Calculations on substitutional N on the O site in amorphous In-Ga-O (In:Ga = 2:1) (O site, host d(O–In) = 2.14, 2.16, 2.20, 2.38 Å, E$_{F}$ = E$_{CBM}$, μ = ½E(N$_{2}$) and ½E(O$_{2}$)) with DD-PBE0 (remark: a learned potential made the glass; not checked against measurements, and a related check on crystals missed; one site in one model) yield a ΔE$_{f}$ (charge +1) of 5.34 eV and a ΔE$_{f}$ (charge -1) of 3.42 eV.
Calculations on Al(acac)(CH$_{3}$) on the Mo(321) surface (acac: acetylacetonate) with r2SCAN+rVV10//rev-vdW-DF2 (remark: the same calculation in rev-vdW-DF2 missed its lab check) yield a formation energy referenced to solid Al and gas-phase CH$_{4}$, H$_{2}$O and H$_{2}$ of 1.24 eV.